DFT results

1. NaTiVO5 (C2/c, monoclinic): DFT (r2SCAN) calculated band-gap energy 2.70 eV